First-principles data

| Compound | Symmetry | Case | Functional | Remark | Surface energy per unit area [J m⁻²] |
|---|---|---|---|---|---|
| TeO2 | Fdd2 | (010) surface, 13.2 Å film | HSEsol+SOC | doubtful: it includes the strain energy of another functional's geometry | 0.49 |
| NbRu5 | Cmmm, No. 65 | (100) surface plane, 7.6 Å film | r2SCAN+rVV10 | doubtful: it includes the strain energy of another functional's geometry | 3.43 |